bare θ-TaN(0001), ending in Ta, surface Ta atom (bonded to 3 N, and to 2 F of the adsorbate; 0.1 Å above the adsorbate-free surface's top heavy atom) beside reacted MoF6 (split into F4Mo (on Ta) and 2 × F (on Ta)), adsorbate coverage of 1.12 per nm² by r2SCAN ΔSCF on r2SCAN+rVV10 geometries (remark: its lab check passed, but had no case like this; the surface is metastable, as it has a lower form; other products may be lower) -> Ta 4f7/2 CLS relative to the substrate component -0.24 eV, Ta 4f7/2 XPS shift due to initial-state effects, measured from the substrate's own peak 0.13 eV, screening component of the substrate-referenced tantalum 4f7/2 binding-energy shift -0.37 eV
bare (010) surface of NiSi (space group Pnma, b < a and b < c), Ta atom (in F4Ta; bonded to 4 F, and to Si of the surface) of reacted TaF5 (split into F4Ta (on Si) and F (on Si)), adsorbate coverage of 0.89 per nm² by r2SCAN ΔSCF on r2SCAN+rVV10 geometries (remark: not checked against measurements; the thin slab distorts; the surface is metastable, as it has a lower form; other products may be lower; less sure for a transition metal in a compound) -> XPS chemical shift of Ta 4f7/2 vs. Ta bonded to 5 F in TaF5(g) (adsorbate-free surface work function added) -5.85 eV, tantalum 4f7/2 chemical shift (initial-state part, relative to tantalum bonded to 5 F in TaF5 vapour, after adding the work function of the surface without adsorbates) -1.21 eV, final-state (FS) term of the Ta 4f7/2 CLS (ref. Ta bound to 5 F in TaF5 gas, adsorbate-free surface WF added) -4.64 eV